Formula  Symmetry  System  Functional  Remark  Result
CdHgIn2F10  P-1  -  DD-r2SCANH  -  theoretical energy band gap 7.03 eV
trigonal ordered In0.5Ga0.5Bi  No. 156  -  PBEsol  -  bulk modulus K 38 GPa
Sc6BiSb3Te2  C2  -  PET-OMat-S (machine-learned potential)  -  bulk modulus K 61 GPa
tetragonal RbMg4P2As  No. 123  -  PET-OMat-S+D3(BJ) (machine-learned potential)  without LO-TO splitting  highest-frequency Γ mode without LO–TO splitting 358 1/cm
rhombohedral ordered PbSi1.5Ge0.5C2  No. 160  6 GPa  HSE06  -  theoretical energy band gap 0.00 eV
tetragonal VIr2Rh  No. 123  biaxially strained by +2% in the (110) plane, cell otherwise fixed  r²SCAN  without LO-TO splitting  highest-frequency Γ mode without LO–TO splitting 200 1/cm
tetragonal Be4CdTe5  No. 119  under uniaxial strain of +0.8% in the [001] direction  HSE06  -  lowest optical phonon frequency at Γ (imaginary shown as negative) 42.59 1/cm
orthorhombic LaYPt2  No. 38  biaxially strained by +1.6% in the (001) plane  HISS  -  cell volume per atom 24.2 A^3/atom